Computed values

GGA-PBEsol gives a neutral titanium vacancy in NiTi3Zr3Sb2 (space group P31m) (27-atom supercell) a density of states within about 0.4 eV of the Fermi level of 0.992 states/eV per atom.

optPBE-vdW predicts that sulfur-site antimony (site 1 of 7) in Sn2Ta2S7Se (space group P3m1) (1-in-28 replacement) has a density of states within about 0.4 eV of the Fermi level of 0.373 states/eV per atom.

AM05 gives Al3NiHf2 (space group P63/mmc) a density of states within about 0.4 eV of the Fermi level of 0.838 states/eV per atom.

optB88-vdW gives In substituting for Al in Co2AlSi2 (space group P-3m1) (1 in 9) a density of states within about 0.4 eV of the Fermi level of 0.348 states/eV per atom.

GGA-PBEsol gives Si2CGe (space group Cmm2) a density of states within about 0.4 eV of the Fermi level of 0.084 states/eV per atom.

MS-B86bl gives a neutral interstitial hydrogen atom in Ga6Rh4Sr (space group P-6m2) (33-atom supercell) a density of states within about 0.4 eV of the Fermi level of 0.391 states/eV per atom.

HSE predicts that CuPt8Y3 (space group Cm) has a density of states within about 0.4 eV of the Fermi level of 0.431 states/eV per atom.

mBEEF gives PdTi5Sb2 (space group C2/c) a density of states within about 0.4 eV of the Fermi level of 1.133 states/eV per atom.